DFT results

We ran rev-vdW-DF2 on a two-dimensional structure of ZrSnS4 (+0.8% uniaxial strain in its plane, at right angles to a shortest lattice vector) and found that its IP is 6.70 eV.

We ran SevenNet-0 (machine-learned potential) on YSn2 [Cmce] and found that its frequency of the highest optical mode at Γ in the computed cell is 145.3 cm^-1.